{"formula": "AlW4NbN6", "sg": "P3m1", "case": "W-site Mo (site 4 of 4), 25% Mo", "xc": "MS2", "density of states within about 0.4 eV of the Fermi level [states/eV per atom]": 0.591}
{"formula": "CaPtPdAl2", "sg": "P4/nmm", "case": "neutral Ca interstitial, 30-atom cell", "xc": "r²SCAN+SOC", "density of states within about 0.4 eV of the Fermi level [states/eV per atom]": 0.417}
{"formula": "InFe4Ta", "sg": "F-43m", "case": "neutral In-on-Fe antisite, 24-atom cell", "xc": "DFT-HSE06", "density of states within about 0.4 eV of the Fermi level [states/eV per atom]": 0.300, "spin polarisation near the Fermi level [%]": -55.88, "net spin moment of the cell [μB]": 35.16, "largest spin moment on one atom [μB]": 2.913}
{"formula": "Zr2Ta3Si4", "sg": "P21/c", "xc": "rev-vdW-DF2", "density of states within about 0.4 eV of the Fermi level [states/eV per atom]": 0.358}
{"formula": "Zr3NaO6", "sg": "Cm", "xc": "DFT-PBEsol", "density of states within about 0.4 eV of the Fermi level [states/eV per atom]": 0.339}
{"formula": "LaFeO3", "sg": "Pnma", "case": "H substituting for O (5-fold site), 1 in 24", "xc": "DFT-PBEsol", "density of states within about 0.4 eV of the Fermi level [states/eV per atom]": 0.512, "spin polarisation near the Fermi level [%]": -66.70, "net spin moment of the cell [μB]": 22.4, "largest spin moment on one atom [μB]": 2.765}
{"formula": "La2Ir4CuGa3", "sg": "P-4m2", "case": "neutral Cu interstitial, 30-atom cell", "xc": "optB88-vdW", "remark": "doubtful: the average over energy may be far from the value at the Fermi level itself, and can even change the other way", "density of states within about 0.4 eV of the Fermi level [states/eV per atom]": 0.427}
{"formula": "In2GeSTe2", "sg": "I4mm", "case": "S-site Br, 1 in 5", "xc": "rMS-RPBEl", "density of states within about 0.4 eV of the Fermi level [states/eV per atom]": 0.388}
{"formula": "Sn2Al3RhY3", "sg": "P31m", "xc": "MN15-L", "density of states within about 0.4 eV of the Fermi level [states/eV per atom]": 0.322}
{"formula": "Al2Ca3Si2", "sg": "C2/m", "case": "Al-site In, 1 in 10", "xc": "DFT (LDA)", "density of states within about 0.4 eV of the Fermi level [states/eV per atom]": 0.338}
{"formula": "Al2NiIr2MnTi2", "sg": "P-4m2", "case": "Ir-site Au (site 1 of 2), 1 in 8", "xc": "optB88-vdW", "density of states within about 0.4 eV of the Fermi level [states/eV per atom]": 0.439}
{"formula": "CuCa2N2", "sg": "I4/mmm", "xc": "DFT-HSE06", "density of states within about 0.4 eV of the Fermi level [states/eV per atom]": 0.501}